Calculated properties

At the PBE+D3(BJ) level, trigonal elemental selenium in P3₂21 (ε_biax = +1.6% in the (0001) plane) shows an E_strained − E_unstrained of 0.976 meV per atom and an average in-plane stress (tensile positive) of 0.445 GPa. According to SevenNet-l3i5 (machine-learned potential), TiV₃O₈ in C2/m (sheared by +1.5% between the [100] and [010] axes) has an E_strained − E_unstrained of 0.575 meV per atom and a shearing stress of 1.177 GPa. At the PET-MAD-S 1.6 (machine-learned potential) level, Ga₆P₅As in P-4m2 (uniaxially strained by -1% along [100]) shows an E_strained − E_unstrained of 0.862 meV per atom and a uniaxial stress σ (positive in tension) of -1.308 GPa. According to PBE, MgZnO2 in P3m1 (-1% uniaxial strain along [0001]) has an E_strained − E_unstrained of 0.490 meV per atom and a uniaxial stress σ (positive in tension) of -1.119 GPa. At the MACE-MPA-0+D3(BJ) (machine-learned potential) level, Ti3AlN in Pm-3m (+1.5% uniaxial strain along [110]) shows an E_strained − E_unstrained of 2.332 meV per atom and a uniaxial stress σ (positive in tension) of 3.594 GPa. According to PET-OMat-S (machine-learned potential), Fe3Co2Ni in P4/mmm (+3% biaxial strain in the (001) plane) has an E_strained − E_unstrained of 9.579 meV per atom and an average in-plane stress (tensile positive) of 5.272 GPa. At the MACE-MPA-0 (machine-learned potential) level, Zn₂GeSiN₄ in P2₁ (ε_biax = +3% in the (001) plane) shows an E_strained − E_unstrained of 21.40 meV per atom and an average in-plane stress (tensile positive) of 9.966 GPa. According to PBE+D3, cadmium monoantimonide (CdSb) in Pbca (ε_biax = +0.75% in the (001) plane) has an E_strained − E_unstrained of 0.739 meV per atom and an average in-plane stress (tensile positive) of 0.504 GPa. According to Stillinger-Weber (force field), a sheet of W2MoS6 (+0.8% uniaxial strain in its plane, at right angles to a shortest lattice vector) has an E_strained − E_unstrained of 0.640 meV per atom and a 2D uniaxial stress σ (positive in tension) of 0.903 N/m. According to MACE-MPA-0 (machine-learned potential), CrFe₄ in C2/m (under uniaxial strain of +3.6% in the [001] direction, other dimensions fixed) has an E_strained − E_unstrained of 15.50 meV per atom and a uniaxial stress σ (positive in tension) of 11.26 GPa. At the PET-OMAD-S (machine-learned potential) level, ZrTiNb₄N₆ in C2 (ε_biax = -0.8% in the (001) plane) shows an E_strained − E_unstrained of 1.625 meV per atom and an average in-plane stress (tensile positive) of -3.120 GPa. At the MACE-MPA-0+D3(BJ) (machine-learned potential) level, LiInSn₂O₆ in Pmm2 (ε_biax = -1.5% in the (001) plane) shows an E_strained − E_unstrained of 4.070 meV per atom and an average in-plane stress (tensile positive) of -3.179 GPa.